First-principles data

quartz (silica) (P3221), arsenic on the silicon site complexed with gallium on the silicon site, charge +1, spin 1/2, about C1 symmetry, nucleus: Si with 4 O at 1.59 to 1.70 Å, 1.7 Å from the atom with the most spin
functional: HSE06
remark: HSE06, which gave the structure, may spread the hole too far
net spin on the atom (in its Voronoi cell): -0.013 electrons
net s spin on the atom (in its PAW sphere): -0.004 electrons
net p spin on the atom (in its PAW sphere): -0.010 electrons
net d spin on the atom (in its PAW sphere): -0.004 electrons

cubic indium phosphide (F-43m), gold on the indium site, charge +1, spin 3/2, about Td symmetry, nucleus: P with 1 Au at 2.45 Å and 3 In at 2.58 Å, 2.45 Å from the atom with the most spin, mean of 4 alike
functional: HSE06
remark: the ground state is unsure
net spin on the atom (in its Voronoi cell): 0.356 electrons
net s spin on the atom (in its PAW sphere): 0.011 electrons
net p spin on the atom (in its PAW sphere): 0.192 electrons
net d spin on the atom (in its PAW sphere): 0.003 electrons